{"formula": "NbPd2", "sg": "I4/mmm", "case": "(100) surface, 10.0 Å film", "xc": "mBEEF", "density of states within about 0.2 eV of the Fermi level [states/eV per atom]": 1.015}
{"formula": "Pt6Ni5Zn", "sg": "Immm", "case": "(001) facet, 17.2 Å thin film", "xc": "DFT-r2SCAN", "density of states within about 0.2 eV of the Fermi level [states/eV per atom]": 0.911, "spin polarisation near the Fermi level [%]": -64.66, "largest spin moment on one atom [μB]": 1.096}